Q: What does r²SCAN give for LiTaO3 [P4mm]?
A: The Ta quadrupolar coupling constant C_Q (absolute value) is 81.6 MHz and the max. NQR freq. (Ta) is 17.5 MHz.

Q: What does r²SCAN give for NiPdGe2 [P21/m, monoclinic]?
A: The Pd quadrupolar coupling constant C_Q (absolute value) is 51.0 MHz and the max. NQR freq. (Pd) is 15.2 MHz.

Task: estimate the r²SCAN+rVV10 result for CsSCN [Pnma, orthorhombic].
Answer: S quadrupolar coupling constant C_Q (absolute value) 35.6 MHz and max. NQR freq. (S) 17.8 MHz

Q: What does r²SCAN give for MgTiPd2Ga2 [P-3m1, trigonal]?
A: The Ti quadrupolar coupling constant C_Q (absolute value) is 6.70 MHz, the max. NQR freq. (Ti) is 1.44 MHz, the principal component of the electric field gradient at the palladium site is 9.93 ×10²¹ V/m², the (V_xx − V_yy)/V_zz at the Pd site is 0.00, the Pd quadrupolar coupling constant C_Q (absolute value) is 158 MHz and the max. NQR freq. (Pd) is 47.5 MHz.